Simulation summary

HSE06 gives V_O with 2 N substituting for 2 adjacent O, near the amorphous SiO₂/amorphous InGaZnO₄ interface (z = 1.6 Å into amorphous SiO₂, with z = 0 at interface 1) (remark: one site in one model; a metastable level; includes a wider rearrangement of the stack; this method missed its lab check) a +3/+2 trap level above the valence band edge of amorphous InGaZnO₄ of 2.21 eV and a +2/+1 trap level above the valence band edge of amorphous InGaZnO₄ of 1.68 eV.